MnTiO3 (Pnma): calculated and measured properties

Bulk modulus. Measurements give 227 GPa (perovskite (GdFeO3 type), MnTiO3 III, 298 K, compressibility). Calculations give 205 GPa with r2SCAN+U and 206 GPa with DFT-r2SCAN.